DFT results

Compound & Symmetry & System & Method & Remark & γ$_{surf}$ [J m-2] \\
\hline
MnIr$_{2}$Ni$_{6}$(001) slab & P$\bar{1}$ & 16.2-Å-thick slab & PBEsol & not the ground state & 2.77 \\
LaPdGeN(100) slab & P4/nmm & 3.9-Å-thick slab & HISS & doubtful: it includes the strain energy of another functional's geometry & 0.93 \\
Pb$_{2}$CdSSe$_{2}$(110) slab & I4mm & 11.9-Å-thick slab & HSE06 & - & 0.11 \\
TiAg2 & P6/mmm & (10-11) surface, 8.9 Å film & PET-OMAD-S (machine-learned potential) & - & 1.47 \\
Co3PtNi2 & I41/amd & (001) surface, 5.3 Å film & r2SCAN & - & 2.55 \\
ordered Hf$_{0.5}$Zr$_{2.5}$In$_{2}$(110) slab & P4/mmm & 4.4-Å-thick slab & PBEsol & - & 1.51 \\
WIr$_{2}$Ga(110) slab & P4/mmm & 10.0-Å-thick slab & LDA & doubtful: it includes the strain energy of another functional's geometry & 3.14 \\
Ta$_{5}$Mo(100) slab & C2/m & 14.7-Å-thick slab & HSE12 & doubtful: it includes the strain energy of another functional's geometry & 2.66 \\